Computed values

With WC, we obtain for Pb4Te2SSe [Pmmm] (remark: doubtful: it includes the strain energy of another functional's geometry) a ΔH_mix relative to Pb4S3Se (Pmmm) and Pb4Te3Se (Pmmm) of 48.37 meV/atom.